* Er3CuSnS7 (No. 173), Al_Sn: r²SCAN with HSE06 band edges (remark: further charges may be stable; 4f levels left out) trap level Et − Ev (0/-1) 0.46 eV, trap depth Ec − Et (0/-1) 2.02 eV
* anti-K2NiF4-type Ca4Sb2O, (1 0 1) slab, terminated by half a layer of CaO over Ca, from the bulk band edges: r²SCAN+rVV10 electron affinity χ 1.7 eV